formula	space group	theory	result
Nb₂Co₃Rh₃	Pmmm, #47	r²SCAN	Bader partial charge averaged over Nb sites 1.35 e; Bader partial charge averaged over Co sites -0.13 e; Bader partial charge averaged over Rh sites -0.77 e
La3BiMn8O20	Pm	r2SCAN+U	Bader partial charge averaged over La sites 2.21 e; Bader partial charge averaged over Bi sites 2.04 e; Bader partial charge averaged over Mn sites 1.90 e; Bader partial charge averaged over O sites -1.19 e
Cs₂LiAlP₂	Ibam, #72	r2SCAN+rVV10	Bader partial charge averaged over Cs sites 0.69 e; Bader partial charge averaged over Li sites 0.87 e; Bader partial charge averaged over Al sites 2.11 e; Bader partial charge averaged over P sites -2.18 e
Zr₂FeNi₃	R-3m, #166	r²SCAN	Bader partial charge averaged over Zr sites 1.37 e; Bader partial charge averaged over Fe sites -0.30 e; Bader partial charge averaged over Ni sites -0.82 e